Computed values

When Sc3VP4 (No. 156) is calculated with r2SCAN meta-GGA, the elastic tensor component C33 is 218.1 GPa, the elastic tensor component C44 is 95.79 GPa, the Poisson's ratio ν_H in the Hill approximation is 0.231, the longitudinal wave velocity of the polycrystalline aggregate is 7.655 km/s, the polycrystalline transverse sound velocity is 4.528 km/s and the θ_D from the mean sound velocity is 574.7 K. We ran DFT (PBEsol) on Ti2S (No. 194) (remark: without LO-TO splitting) and found that its maximum zone-center phonon frequency (no LO-TO splitting) is 371 cm-1. We ran PET-OMAD-S (machine-learned potential) on Ca2Rh3As (R-3m) (remark: without LO-TO splitting) and found that its maximum zone-center phonon frequency (no LO-TO splitting) is 278 cm-1. We ran DFT (PBEsol) on ReAgF6 (No. 148) (remark: doubtful) and found that its volume is 16 Å^3/atom. When LaAg2GeSi (No. 107) (under biaxial strain of -1.2% in the (001) plane) is calculated with r²SCAN-L, the electronic DOS in a window of about ±0.2 eV centered on the Fermi energy is 0.244 states/eV per atom, the E(ε) − E(0) is 2.974 meV atom⁻¹ and the average in-plane normal stress (+ tensile, − compressive) is -1.897 GPa. When In2GeTe (No. 122) (under biaxial strain of +0.8% in the (001) plane) is calculated with r2SCAN meta-GGA, the lowest q = 0 optical phonon frequency ν_opt (minus sign if imaginary) is 41.88 cm-1. When La2CdSi (No. 225) is calculated with optB88-vdW, the volume is 27 Å^3/atom. We ran mBJ on ordered Zn0.5Hg0.5Se (No. 8) and found that its theoretical bandgap is 1.1 eV. When HfZr2Cu (No. 123) is calculated with DFT (PBEsol), the heat of formation is -0.1 eV atom⁻¹. When Na8SeO3 (No. 221) is calculated with DFT (PBEsol) (remark: doubtful: the cell and its end members may not have kept one structure), the mixing energy relative to Na2Se and Na2O in the Fm-3m structure is 94.58 meV atom⁻¹. When AlSiTe (No. 12) is calculated with DFT-LDA, the volume is 26 Å^3/atom. We ran PET-MAD-S 1.6 (machine-learned potential) on BeHg4STe4 (No. 44) and found that its heat of formation is -0.2 eV atom⁻¹. When MnRh2Al3 (No. 123) (under biaxial strain of -1.5% in the (001) plane) is calculated with revTPSS, the net spin moment is 0.4 μB/atom. When TaNbSi2C4 (P3m1) is calculated with r2SCAN meta-GGA, the ρ is 6.386 g/cm³, the mean nearest-neighbour (NN) spacing is 1.959 Å, the a-axis lattice constant is 3.226 Å, the length of lattice vector c is 10.91 Å and the Nb-site bond length averaged over the 4 nearest neighbours is 2.072 Å. When Ti2CoAl3 (No. 166) (fixed Ti2AgAl3 cell) is calculated with HSE06 hybrid DFT, the theoretical bandgap is 0.0 eV. When NbNiPt (No. 15) is calculated with r2SCAN meta-GGA, the polycrystalline transverse sound velocity is 2.536 km/s and the θ_D from the mean sound velocity is 348.2 K. We ran DFT (PBEsol) on CsTl2I3 (No. 164) and found that its volume is 45 Å^3/atom. When PtCoSi (No. 216) (fixed PtPdSi cell) is calculated with HSE06 hybrid DFT, the theoretical bandgap is 0.0 eV. When Na2LiTaO4 (No. 8) is calculated with BLYP, the heat of formation is -2.5 eV atom⁻¹. We ran DFT-LDA on KHF2 (No. 166) (remark: doubtful: it includes the strain energy of another functional's geometry) and found that its heat of formation is -2.5 eV atom⁻¹. As measured, KHF2 (tetragonal, I4/mcm) has a formation enthalpy of -2.384 eV/atom (298 K). When GaAlS2Se (Cm) (+1% biaxial strain in the (100) plane) is calculated with r2SCAN meta-GGA, the lowest q = 0 optical phonon frequency ν_opt (minus sign if imaginary) is 92.30 cm-1, the average high-frequency dielectric constant is 5.231 and the directionally averaged long-wavelength refractive index is 2.287. We ran r2SCAN meta-GGA on rhombohedral Sb (No. 166) (under biaxial strain of -0.5% in the (11-20) plane) and found that its lattice strain Δd/d_0 of the (11-20) planes is 0.230 %. We ran r2SCAN meta-GGA on ordered YSc0.5Al0.5N2 (No. 160) and found that its volume is 12 Å^3/atom. When CsHF (C2/m) (-1.5% uniaxial strain along [100]) is calculated with r2SCAN meta-GGA, the volume is 23 Å^3/atom. We ran r2SCAN meta-GGA on Co5Al4Pb (No. 123) and found that its volume is 12 Å^3/atom. We ran r2SCAN meta-GGA on AgLiTe (Pnma) (on the lattice of NaLiTe) (remark: doubtful) and found that its ε(0) is 13. When Mo2Ru3 (No. 139) is calculated with DFT (PBEsol), the heat of formation is 0.3 eV atom⁻¹. We ran r2SCAN meta-GGA on Zn3Cu (No. 47) and found that its lowest q = 0 optical phonon frequency ν_opt (minus sign if imaginary) is 107.6 cm-1, its electron-phonon coupling strength λ is 0.413 and its 300 K electron mean free path is 17.05 nm. We ran DD-RSH-CAM on ZnInAlS4 (No. 82) (under biaxial strain of -1.5% in the (100) plane) and found that its theoretical bandgap is 3.9 eV. We ran DFT (PBEsol) on ordered K1.5Li0.5O (No. 72) and found that its effective mass of electrons is 0.41 m_0. We ran r2SCAN meta-GGA on ZrVAl2 (No. 139) and found that its ρ(300 K) is 19 μΩ-cm. When SrCo2Al3 (No. 191) is calculated with AM05 (remark: doubtful), the electronic DOS in a window of about ±0.2 eV centered on the Fermi energy is 0.718 states/eV per atom.